LiYSb2 (P4/nmm), element: Sb
functional: r²SCAN
average screening contribution to the Sb 3d5/2 shift: 0.19 eV